First-principles data

Within HSEsol, chalcopyrite AgAlTe<sub>2</sub> is found to have a ΔE<sub>f</sub> of -0.47 eV/atom.
Within r2SCAN, LiPd<sub>2</sub>Al (Fm-3m, #225) is found to have a ΔE<sub>f</sub> of -0.81 eV/atom.
Within r2SCAN+rVV10, Li2MgZnSb2 (P-4m2) is found to have a ΔE<sub>f</sub> of -0.54 eV/atom.
Within r2SCAN, Li<sub>2</sub>Fe<sub>3</sub>Ni<sub>18</sub>B<sub>6</sub> (R-3m, #166) is found to have a ΔE<sub>f</sub> of -0.21 eV/atom.
Ga<sub>2</sub>SbS<sub>2</sub> (P-3, #147) was studied in r2SCAN+D4, where its ΔE<sub>f</sub> equals -0.59 eV/atom.
Within r2SCAN, CsTi<sub>4</sub>O<sub>8</sub> (C2/m, #12) is found to have a ΔE<sub>f</sub> of -3.18 eV/atom.
Within HSE06, CuZnAl<sub>2</sub>Si<sub>3</sub>BN<sub>8</sub> (P-4, #81) is found to have a ΔE<sub>f</sub> of -0.99 eV/atom.
NaTl<sub>4</sub>Nb<sub>3</sub>O<sub>14</sub> (R-3m, #166) was studied in r2SCAN, where its ΔE<sub>f</sub> equals -1.89 eV/atom.
Within r2SCAN+rVV10, ordered Mg<sub>0.75</sub>Zn<sub>0.25</sub>In<sub>2</sub>S<sub>4</sub> (P2/m, #10) is found to have a ΔE<sub>f</sub> of -0.98 eV/atom.
Within r2SCAN+rVV10, CsHf<sub>20</sub>C<sub>16</sub>Sb<sub>8</sub> (P-3m1, #164) is found to have a ΔE<sub>f</sub> of -0.96 eV/atom.
Ag<sub>16</sub>AuB<sub>15</sub>O<sub>32</sub> (P1, #1) was studied in r2SCANh, where its ΔE<sub>f</sub> equals -1.53 eV/atom.
Within r2SCANh, Ag<sub>32</sub>IrO<sub>16</sub>N<sub>15</sub>S<sub>8</sub> (P1, #1) is found to have a ΔE<sub>f</sub> of -0.01 eV/atom.